Computed values

* bulk Ge (Fd-3m) containing Te_Ge defects at a site fraction of 0.463% (2.0×10²⁰ cm⁻³), periodic neutral impurities, r2SCAN lattice of the undoped host, spin-orbit coupling neglected, conduction band minimum taken at the L point: LAK on r2SCAN geometries (remark: not checked against measurements; its carriers are neither clearly free nor bound) proportion of the CBM wavefunction residing on Te 1.7 %, CBM exchange splitting ΔEex (minority − majority) 0.030 eV